Computed values

When Tl2PbSnCl6 in P21/c is calculated with r2SCAN+rVV10, the mean net atomic charge of Tl from Bader analysis is 0.76 e, the mean net atomic charge of Pb from Bader analysis is 1.32 e, the mean net atomic charge of Sn from Bader analysis is 1.36 e and the mean net atomic charge of Cl from Bader analysis is -0.70 e.

When MgCu6Al8 in R-3, #148 is calculated with r2SCAN, the mean net atomic charge of Mg from Bader analysis is 1.58 e, the mean net atomic charge of Cu from Bader analysis is -2.12 e and the mean net atomic charge of Al from Bader analysis is 1.39 e.

When Ag2Cr2TiS6 in P-31m, #162 is calculated with r2SCAN, the mean net atomic charge of Ag from Bader analysis is 0.55 e, the mean net atomic charge of Cr from Bader analysis is 1.39 e, the mean net atomic charge of Ti from Bader analysis is 1.88 e and the mean net atomic charge of S from Bader analysis is -0.96 e.

We ran r2SCAN on CaC2-type LuC2 in I4/mmm, #139 and found that its mean net atomic charge of Lu from Bader analysis is 1.94 e and its mean net atomic charge of C from Bader analysis is -0.97 e.